First-principles data

At the mBEEF level, InTiTe2 (space group P4/mmm) shows a formation enthalpy of -0.42 eV per atom.

At the PBEsol level, cubic YSi₃ (space group #221) shows a formation enthalpy of -0.31 eV per atom.

At the PBEsol level, trigonal GaAl₂Sb₃ (space group #156) (ordered P3m1 structure with 33% unlike-atom pairs) shows a formation enthalpy of -0.12 eV per atom.

At the optB86b-vdW level, tetragonal Ta₄Pt₅ (space group #139) (remark: doubtful: it includes the strain energy of another functional's geometry) shows a formation enthalpy of -0.52 eV per atom.